Computed values

DFT (LDA) run on cubic ordered Sc₀.₂₅In₀.₇₅N [No. 215], substitutional O on the N site, 1 in 16 (remark: doubtful: it includes the strain energy of another functional's geometry) finished: ΔE_sub = -2.44 eV
DFT-PBE run on GaAlAsSb [P3m1], (11-20) surface, 6.2 Å film finished: EA = 4.62 eV
DFT-PBEsol run on SnSi2N4 [P21/m] finished: bulk elastic modulus = 194 GPa
PET-OMat-S (machine-learned potential) run on orthorhombic ordered Ge₀.₇Sn₀.₁Si₀.₂ [No. 44] finished: bulk elastic modulus = 58 GPa